Computed values

r2SCAN run on lisitsynite (KBSi2O6), P = 4.5 GPa finished: effective mass of electrons = 0.52 m₀
PBEsol run on BC8 Ge, (111) plane strained biaxially by -2% finished: cell length a = 6.891 Å, D_calc = 5.902 g/cc, average nearest-neighbor distance ⟨dNN⟩ = 2.452 Å, minimum distance from Ge to its nearest neighbors = 2.450 Å, first-shell Ge bond distance (max.) = 2.486 Å, εzz (z normal to the (111) plane) = 1.416 %; vs measured: Ge (BC8, Ia-3): a = 6.932 Å (298 K, metastable, recovered from high pressure, powder X-ray diffraction); Ge (δ, cubic, Ia-3): density 5846 kg/m³ (metastable, decompressed from high pressure)
PBEsol run on tetragonal WAs2 (I4/mmm), in the unit cell of WSi2 finished: average nearest-neighbor distance ⟨dNN⟩ = 2.603 Å, average nearest-neighbor distance at the 10-coordinate As site = 2.610 Å
PBE run on rhombohedral AlInO3 (R3m) finished: calculated minimum direct band gap = 2.262 eV
LDA run on Ni4SiGe3 (P21/m), +0.8% biaxial strain in the (010) plane finished: first-shell Ni bond distance (max.) = 2.789 Å, εzz (z normal to the (010) plane) = -1.101 %
rev-vdW-DF2 run on Sn4C3Ge (R3m) finished: density of electronic states g(E) within roughly 0.2 eV on either side of the Fermi level = 0.202 states/eV per atom
HSE06@PBE run on tetragonal AlGaSb2 (P-4m2) finished: calculated band gap = 0.99 eV
PBEsol run on tetragonal Zn2Co2Ru2SiGe (P-4m2) finished: cell length a = 4.083 Å, unit-cell edge length c = 5.782 Å, D_calc = 9.500 g/cc, average nearest-neighbor distance ⟨dNN⟩ = 2.493 Å, minimum distance from Co to its nearest neighbors = 2.486 Å, first-shell Co bond distance (max.) = 2.948 Å